Computed values

When the (101) surface of LuMnSi (space group Pnma) is calculated with r²SCAN, the work function Φ is 3.4 eV.